CaF2-type CoSi2, point defect O_i, in the lowest form on its migration path by PBEsol (remark: not checked against measurements) → relaxation volume 10.1 Å³
polar orthorhombic ZrO2 (space group Pca2_1) with 12.5% of the cations replaced by In and 12.5% by Nb, stress-free, one quasi-random Zr24In4Nb4O64 cell, single domain, axis 1 the long one and 3 along the polarization as counted from fluorite by r2SCAN+rVV10 (remark: not checked against measurements) → C11 307 GPa, C22 363 GPa, C33 353 GPa, C23 119 GPa, C13 84 GPa, C12 119 GPa
tetragonal P42/nmc HfO2 with Sn substituting 6.25% of the cations, stress-free, one quasi-random Hf30Sn2O64 cell by r2SCAN (remark: not checked against measurements; the tetragonal cell is distorted, and is tetragonal only on average) → orientationally averaged ε∞ 4.63
tetragonal (P42/nmc) HfO2:Yb with Yb at a cation-site fraction of 18.8% and compensating V_O at an O-site fraction of 4.69%, stress-free, one quasi-random Hf26Yb6O61 cell by r2SCAN+rVV10 (remark: the tetragonal cell is distorted, and is tetragonal only on average; nearer to cubic than to tetragonal) → effective coordination number of Yb 7.4, average bond length of Yb 2.287 Å, effective coordination number of Hf 6.8, average bond length of Hf 2.140 Å, effective coordination number of O 3.6, average bond length of O 2.161 Å
an isolated pair of neutral N and Ar atoms, lowest electronic state found, relative to the separate atoms by scalar-relativistic MP2 (remark: not checked against measurements) → interaction energy at a separation of 0.1 Å 9425.7 eV, interaction energy at a separation of 0.125 Å 6628.8 eV, interaction energy at a separation of 0.15 Å 4908.3 eV, interaction energy at a separation of 0.2 Å 2940.7 eV, interaction energy at a separation of 0.25 Å 1872.0 eV, interaction energy at a separation of 0.3 Å 1243.5 eV
single gas-phase pair of neutral Mo and Lu atoms, lowest electronic state found, head-on collision, by centre-of-mass energy by scalar-relativistic r2SCAN (remark: not checked against measurements) → r_min at 1000 eV 0.699 Å, r_min at 3000 eV 0.518 Å
gaseous P(OiPr)3 by PBE0-D3(BJ) → dipole moment μ 1.73 D, energy of the highest-lying occupied molecular orbital -6.75 eV, calculated frontier orbital energy gap 6.57 eV, zero-point vibrational energy 782.0 kJ mol⁻¹, standard absolute molar entropy, 298 K 549 J/(mol K), ω of the strongest IR band (harmonic) 1002 cm⁻¹
CH3NCCH2/Ru(10-11) by detailed balance with unit sticking on RPBE//rev-vdW-DF2 (remark: the same calculation in rev-vdW-DF2 missed its lab check on binding energies) → desorption rate constant at 200 °C, log10(k/s⁻¹) -3.1, desorption rate constant at 300 °C, log10(k/s⁻¹) 0.7, desorption rate constant at 400 °C, log10(k/s⁻¹) 3.4